DFT results

NbCl5 adsorbed on Si-terminated NbSi2(10-12) precovered with 9.8 H per nm², 1.53 nm² cell | optB88-vdW//rev-vdW-DF2 (remark: the same calculation in rev-vdW-DF2 missed its lab check on clean surfaces; the surface itself rearranges; the layer rearranges into a higher form than its reference, and a lower one may exist; it may split as it lands) | shift in adsorption energy vs. the clean surface (positive if weaker): 0.98 eV